Simulation summary

Crystal & Space group & System & Functional & Result \\
\hline
wurtzite AlN & P63mc & Hf on Al's site next to Hf on Al's site, charge -1, spin 1/2, about Cs symmetry, nucleus: N with 2 Al at 1.77 to 1.83 Å and 2 Hf at 2.09 Å, 2.09 Å from the atom with the most spin & DD-PBE0 on HSE06 geometries & isotropic ¹⁴N hyperfine coupling a 1.26 MHz; axial ¹⁴N hyperfine coupling b (A∥ = a + 2b) 1.96 MHz; net spin on the atom (in its Voronoi cell) 0.055 electrons \\
wurtzite GaN & - & beryllium–zinc defect pair (Be$_{Ga}$–Zn$_{Ga}$), charge -1, spin 1/2, about C1 symmetry, nucleus: N with 1 Be at 1.83 Å and 3 Ga at 1.94 to 1.95 Å, 2.82 Å from the atom with the most spin & DD-PBE0 on HSE06 geometries & isotropic ¹⁴N hyperfine coupling a 11.1 MHz; axial ¹⁴N hyperfine coupling b (A∥ = a + 2b) 4.19 MHz; quadrupole coupling eQVzz/h of ¹⁴N -0.63 MHz; net spin on the atom (in its Voronoi cell) 0.080 electrons \\